DFT results

When ordered Sn₀.₅Ge₀.₅Se₂ [P3̄m1] is calculated with PBE+D3(BJ), the lattice constant a is 3.727 Å and the lattice constant c is 11.81 Å.